DFT results

crystal; space group; theory; remark; magnetization M [μB/atom]
orthorhombic CuInSeS; I212121; r²SCAN+rVV10; -; 0.00
WGeAs; C2/m; PBEsol; -; 0.00
orthorhombic BaAgIn4; Cmcm; r2SCAN; -; 0.00
orthorhombic Cu2CoTeO6; Ibca; r²SCAN+U+rVV10; the magnetic order is undecided; 0.10